Simulation summary

| compound | functional | remark | thermodynamic threshold (T = 0 K) [eV] |
|---|---|---|---|
| the gas-phase ion-pair formation e⁻ + SiEt(NMe2) → Si(NMe2)⁺ + C2H5⁻ + e⁻ | CCSD(T)//ωB97X-D3(BJ) | not checked against measurements | 9.51 |
| gas-phase ion-pair formation e⁻ + Ta(NtBu)H → Ta(NtBu)⁺ + H⁻ + e⁻ | PBE0-D3(BJ)//ωB97X-D3(BJ) | not checked against measurements; a ground state's spin is unsure; lacks the spin-orbit correction | 8.76 |
| dissociative electron ionisation of an isolated Al(SiCl₃)Cl₂ molecule into Al(SiCl₃)Cl⁺, atomic chlorine and 2 outgoing electrons | r2SCAN-D4//ωB97X-D3(BJ) | not checked against measurements | 12.15 |
| the gas-phase dissociative ionization e⁻ + IrF6 → IrF5 + F⁺ + 2 e⁻ | B2GP-PLYP-D3(BJ)//ωB97X-D3(BJ) | not checked against measurements; includes a large, rough spin-orbit shift | 20.44 |
| gas-phase electron-impact dissociative ionization CBr₂I₂ + e⁻ → Br⁺ + CBrI₂ + 2e⁻ | B2GP-PLYP-D3(BJ)//ωB97X-D3(BJ) | this method's mean absolute error is over its lab check's limit | 13.89 |
| the gas-phase dissociative electron attachment e⁻ + GeMe3I → GeMe2I + CH3⁻ | B2GP-PLYP-D3(BJ)//ωB97X-D3(BJ) | not checked against measurements | 3.34 |
| electron attachment to an isolated Sc(NCO)₃ molecule with dissociation into neutral Sc(NCO)₂ and the NCO⁻ anion | B2GP-PLYP-D3(BJ)//ωB97X-D3(BJ) | not checked against measurements | 1.83 |
| the gas-phase dissociative electron attachment e⁻ + InOBr → InBr + O⁻ | r2SCAN-D4//ωB97X-D3(BJ) | not checked against measurements | 0.93 |